DFT results

Calculations on PtRhF6 (P-1, no. 2) with r2SCAN and HSE06 yield a highest polar longitudinal frequency of 622 cm-1.

Calculations on Ba2BiSbO6 (R-3, no. 148) with r²SCAN yield a highest polar longitudinal frequency of 649 cm-1.

Calculations on NaNd3GeS7 (P63, no. 173) with r²SCAN yield a highest polar longitudinal frequency of 436 cm-1.

Calculations on MnNbO3 (P-1, no. 2) with r2SCAN+U and HSE06 yield a highest polar longitudinal frequency of 757 cm-1.